compound	system	theory	remark	result
reaction Rh(cod)(Cp)* → Rh(Cp)* + cod* on Rh(111) precovered with 7.6 O per nm²	1.57 nm² cell, cod: 1,5-cyclooctadiene	rev-vdW-DF2	this method missed its lab check on clean surfaces' barriers; the layer rearranges into a higher form than its reference, and a lower one may exist; the layer has a lower arrangement that the search missed; the saddle has no imaginary mode on a rigid slab; the search may have missed a lower arrangement of the layer; DFT didn't follow the whole path	activation energy from the adsorbed reactant 1.94 eV
the reaction SiH3N(C(CH3)(NCH(CH3)2))(CH(CH3)2)* → iPr-amd* + SiH3* on Co(0001)	iPr-amd: N,N'-diisopropylacetamidinate	r2SCAN+rVV10//rev-vdW-DF2	the same calculation in rev-vdW-DF2 missed its lab check; a lower, chelated state may have been missed; the path may rise further; it probably has a faster way to split; only an estimate, as no saddle converged; further bonds break past the saddle	activation energy from the adsorbed reactant 0.24 eV
reaction CoCp(CO)2* → Co(cyclo[CCHCHCHCH])(CO)2* + H* on Co/Si-terminated CoSi2(110)	-	optB88-vdW//rev-vdW-DF2	the same calculation in rev-vdW-DF2 missed its lab check; it probably has a faster way to split	activation energy from the adsorbed reactant 1.05 eV; transition-state energy referenced to the vapour-phase reactant -0.77 eV
dissociation of HfBr3* into HfBr2* and Br* on the Si-terminated HfSi(210) surface (lattice parameters b < c < a)	-	RPBE//rev-vdW-DF2	the saddle has no imaginary mode on a rigid slab	activation energy from the adsorbed reactant 0.65 eV
decomposition of surface-bound HCN to surface-bound CN and hydrogen adatom on Ir(100)	-	optB88-vdW//rev-vdW-DF2	the same calculation in rev-vdW-DF2 missed its lab check	activation energy from the adsorbed reactant 0.75 eV; transition-state energy referenced to the vapour-phase reactant -1.39 eV
elementary step Ni(CH2CHCH2)2* → Ni(CH2CHCH2)(CH2CHCH)* + H* on δ-phase Ni2Si(100) in the b < a < c axis setting (Ni termination) with Cl pre-adsorbed at 5.7 per nm²	slab area 1.05 × 10⁻¹⁴ cm² per cell	RPBE//rev-vdW-DF2	the reactant is unbound in this method, so this means little	activation energy from the adsorbed reactant 1.19 eV
the reaction Al(C2H5)2(Cp)* → Al(C2H5)2* + (Cp)* on Al-terminated RuAl(100)	-	optB88-vdW//rev-vdW-DF2	the same calculation in rev-vdW-DF2 missed its lab check; an adsorbate's ring lies on the surface, and has nearly left its metal	activation energy from the adsorbed reactant 0.45 eV
reaction SiH3Cl* → SiH3* + Cl* on Si-terminated PtSi(011) (axes b < a < c) precovered with 3.8 CH3 per nm²	slab area 1.58 × 10⁻¹⁴ cm² per cell	optB88-vdW//rev-vdW-DF2	the same calculation in rev-vdW-DF2 missed its lab check on clean surfaces' barriers	activation energy from the adsorbed reactant 0.60 eV; E_a,rev (from separately adsorbed products) 1.92 eV; transition-state energy referenced to the vapour-phase reactant 0.14 eV; ΔΔE_TS (covered − clean, each vs. gas phase) 0.03 eV